Within SOGGA, orthorhombic Zr$_2$TiNi$_4$Si$_4$ [Imm2] (remark: doubtful: it includes the strain energy of another functional's geometry) is found to have a formation energy per atom of -1.0 eV atom⁻¹.
orthorhombic LaZnGa [Ima2] was studied in rev-vdW-DF2 (remark: doubtful: it includes the strain energy of another functional's geometry), where its formation energy per atom equals -0.5 eV atom⁻¹.
Within PET-MAD-S 1.6 (machine-learned potential), rhombohedral Y$_2$TeS [R3m] is found to have a formation energy per atom of -1.9 eV atom⁻¹.
orthorhombic FeCoPtNi [Pmmm] was studied in PBEsol, where its formation energy per atom equals -0.1 eV atom⁻¹.
Within r2SCAN, monoclinic LiCaFeO$_3$ [C2] is found to have a formation energy per atom of -2.3 eV atom⁻¹.
monoclinic PtTaS$_2$Se$_2$ [C2/m] was studied in HSE06+D3(BJ) (remark: doubtful: it includes the strain energy of another functional's geometry), where its formation energy per atom equals -0.6 eV atom⁻¹.
trigonal In$_2$Ga$_3$Al$_3$As$_8$ [P3m1] (P3m1 ordered phase, 20% dissimilar pairs) was studied in PET-MAD-S 1.6+D3(BJ) (machine-learned potential), where its formation energy per atom equals -0.5 eV atom⁻¹.
cubic TaWNiAl [F-43m] was studied in PBEsol, where its formation energy per atom equals 0.0 eV atom⁻¹.